Computed values

According to r2SCAN, orthorhombic perovskite ScAlO$_{3}$ has a smallest cell that fits 4H-SiC(0001) within 2% of 172 Å² and a strain at the best simple match to 4H-SiC(0001) of 14.6 %.
According to r²SCAN+rVV10, P4$_{2}$/mnm TiO$_{2}$(101) covered by C2/c CaAl$_{4}$O$_{7}$(100) has a work of separation of 1.34 J/m², a shortest distance across of 1.85 Å and an interface dipole of -0.789 eV.
According to r2SCAN, cubic Nb$_{4}$Sn$_{3}$ (#220) has a magnetic moment of 0.0 μB per atom.
At the r²SCAN+rVV10 level, F$\bar{4}$3m ZnSe(110) covered by Pmmn CuTe(001) (remark: this method failed a lab check: work of separation) shows a work of separation of 0.265 J/m².
At the r²SCAN+rVV10 level, F$\bar{4}$3m GaSb(110) covered by P4$_{2}$/mnm MgF$_{2}$(110) shows a work of separation of 0.222 J/m², a shortest distance across of 2.28 Å and an interface dipole of 0.0479 eV.
At the r²SCAN+rVV10 level, Fm$\bar{3}$m CaO(100) covered by I4/mmm WSi$_{2}$(001) (remark: this method failed a lab check: work of separation) shows a work of separation of 0.938 J/m².
According to r²SCAN+rVV10 with HSE06 band edges, a Fd$\bar{3}$m C(100)/Fm$\bar{3}$m NaF(100) junction has a valence offset (film less substrate) of 1.88 eV and a conduction offset (film less substrate) of -1.65 eV.
According to r2SCAN, the (10-1) surface of Fe8Co2Ga (C2/m) has a work function of 4.5 eV.
According to r²SCAN+rVV10 with HSE06 band edges, a R$\bar{3}$m BaGeF$_{6}$(11$\bar{2}$0)/P6$_{3}$/mmc MoSe$_{2}$(0001) junction has a valence offset (film less substrate) of -5.52 eV and a conduction offset (film less substrate) of 1.64 eV.
According to r²SCAN+rVV10, Mo(110)/TaN-terminated Ta$_{2}$N(10$\bar{1}$1) (ε-Fe2N structure) has a work of separation of 3.71 J/m², a work of adhesion (at most twice the metal's surface energy) of 3.71 J/m², a contact angle of 84.2 degrees and a spacing of 1.67 Å.
According to r²SCAN+rVV10, P2$_{1}$/c La$_{2}$Si$_{2}$O$_{7}$(011) covered by P6$_{3}$/mmc Ta$_{2}$GaC(0001) has a shortest distance across of 2.15 Å and an interface dipole of 3.14 eV.
According to r²SCAN+rVV10 with HSE06 band edges, Pm-3m Mg3NF3(100) on Pm-3m BaSnO3(100) has a valence offset (film less substrate) of 0.289 eV and a conduction offset (film less substrate) of 3.19 eV.
At the r²SCAN+rVV10 level, P$\bar{3}$m1 CaMg$_{2}$N$_{2}$(0001) covered by Fm$\bar{3}$m Pd(111) (remark: this method failed a lab check: work of separation) shows a work of separation of 1.79 J/m².
According to HSE06 + SOC, Al0.8125Ga0.1875As/Al0.1875Ga0.8125As on GaAs(001) has an electron barrier from the first layer into the second of -0.0664 eV, a hole barrier from the first layer into the second of -0.367 eV, a calculated first layer's gap of 1.97 eV and a calculated second layer's gap of 1.53 eV.
At the r²SCAN+rVV10 with HSE06 band edges level, a film of P$\bar{4}$2$_{1}$c Pd$_{4}$Se(100) on P$\bar{4}$m2 InGaP$_{2}$(100) [zincblende (110)] (remark: this method failed a lab check: a barrier's change between two metals on one substrate) shows an electron barrier of 0.931 eV and a hole barrier of 0.850 eV.
At the r²SCAN+rVV10 level, Fd$\bar{3}$m La$_{2}$Zr$_{2}$O$_{7}$(110) covered by Fm$\bar{3}$m Cu(110), lattice match 2 (remark: this method failed a lab check: work of separation) shows a work of separation of 1.01 J/m².
According to r²SCAN+rVV10, Pnma CaZrO$_{3}$(010) covered by Im$\bar{3}$m Fe(100) (remark: this method failed a lab check: work of separation) has a work of separation of 1.80 J/m².
According to r²SCAN+rVV10, I$\bar{4}$2m Cu$_{2}$ZnGeSe$_{4}$(001) covered by Cmcm HfSi$_{2}$(010) has a shortest distance across of 2.46 Å and an interface dipole of -0.380 eV.
At the r²SCAN+rVV10 level, Fm-3m SrTe(100) on P63/mmc MnTe(10-10) shows a work of separation of 0.240 J/m², a shortest distance across of 3.80 Å and an interface dipole of -0.136 eV.
At the r²SCAN+rVV10 with HSE06 band edges level, a Fm$\bar{3}$m KF(100)/R$\bar{3}$m RbSmSe$_{2}$(10$\bar{1}$4) junction (remark: 4f levels left out) shows a valence offset (film less substrate) of -4.76 eV and a conduction offset (film less substrate) of 1.13 eV.
At the r²SCAN+rVV10 level, Fm$\bar{3}$m CaO(100) covered by P6$_{3}$/mmc Sr(10$\bar{1}$1) shows a shortest distance across of 2.58 Å and an interface dipole of 1.79 eV.
According to r²SCAN+rVV10, IrTe$_{2}$/ML α-In$_{2}$Se$_{3}$ (tetrahedral In down) has a change of vacuum level on adding the sheet of 1.19 eV.
According to r²SCAN+rVV10, R$\bar{3}$ CaSnO$_{3}$(01$\bar{1}$2) covered by P$\bar{3}$m1 La$_{2}$O$_{2}$Se(01$\bar{1}$1) has a work of separation of 1.13 J/m², a shortest distance across of 2.09 Å and an interface dipole of -0.0680 eV.
At the r²SCAN+rVV10 level, F$\bar{4}$3m GaP(110) covered by Pnma SrH$_{2}$(100) shows a work of separation of 1.23 J/m², a shortest distance across of 1.62 Å and an interface dipole of -1.65 eV.
According to r²SCAN+rVV10, I4/mmm Pa(110) covered by P$\bar{6}$m2 MoP(0001) has a work of separation of 4.93 J/m², a shortest distance across of 2.84 Å and a contact potential of 0.585 eV.
According to HSE06 with r²SCAN's spin-orbit shift, the 2D heterostructure MoTeSe/Bi$_{2}$Te$_{3}$ has a calculated upper sheet's gap of 1.59 eV.
According to r²SCAN+rVV10, Pmn2$_{1}$ Cu$_{2}$CdSiS$_{4}$(010) covered by Cmcm YSi(010) has a shortest distance across of 2.26 Å and an interface dipole of -1.64 eV.
According to r²SCAN+rVV10, tetragonal TiTaC$_{2}$ (#141) has a work of adhesion to Ni(111) by r2SCAN+rVV10 of 3.34 J/m².
At the r2SCAN level, BaSnSi3O9 (P-6c2) shows a strain at the best match to 4H-SiC(0001) that keeps its symmetry of 8.9 %, a smallest cell that fits 4H-SiC(0001) within 2% of 156 Å², a strain at the best simple match to 4H-SiC(0001) that keeps its symmetry of 8.9 % and a strain at the best simple match to 4H-SiC(0001) of 8.9 %.
At the r²SCAN+rVV10 level, P6$_{3}$mc InN(0001)A covered by Pm$\bar{3}$n Nb$_{3}$Ge(111) (remark: this method failed a lab check: work of separation) shows a work of separation of 4.08 J/m².
According to r²SCAN+rVV10, Rh(100)/ML WS$_{2}$ has a unrelaxed work of separation of 1.69 J/m², a spacing of 2.21 Å, a work function of the contact of 5.20 eV and a change of vacuum level on adding the sheet of -0.458 eV.
According to HSE06 + SOC, Hg$_{0.1875}$Zn$_{0.8125}$S$_{0.25}$Se$_{0.75}$/ZnSe on a (001) GaAs substrate has an electron barrier from the first layer into the second of 0.449 eV, a hole barrier from the first layer into the second of 0.0411 eV, a calculated first layer's gap of 1.83 eV and a calculated second layer's gap of 2.32 eV.